Computed values

1. CsRbAu2Se2 in Amm2: optB88-vdW volume 33.6 Å³ per atom
2. GaBrCl2 in P1: r²SCAN+D3(BJ) volume 24.7 Å³ per atom